LiYI2Br2 (P2/m); DFT-LDA (remark: doubtful: it includes the strain energy of another functional's geometry); enthalpy of mixing ΔH_mix from the P2/m end members LiYI4 and LiYBr4 1.922 meV/atom